Task: estimate the TASK result for Ca2 Mg4 S3 Se3 (P2/m) (1 + 1 superlattice) (remark: doubtful).
Answer: electron band mass 0.48 mₑ

Task: estimate the DFT (LDA) result for Cs2BaSrSb2 (Pccm) (1 + 1 superlattice).
Answer: electron band mass 0.20 mₑ